Q: What does r2SCAN+rVV10 give for a top Sn atom (originally bonded to 5 O) carrying 4 tfac (the surface has 4 H on its O atoms; tfac = trifluoroacetylacetonate) on bare rutile SnO2(110) (1.29 nm² cell) (remark: a state may be metastable; crowded by its periodic images; sensitive to the slab's thickness)?
A: The Bader charge of the Sn atom is 2.67 e, the total Bader charge of the ligands is -2.92 e, the outward displacement of the Sn atom is 2.77 Å, the length of the Sn atom's shortest bond to the surface is 2.03 Å and the number of the Sn atom's remaining bonds to the surface is 2.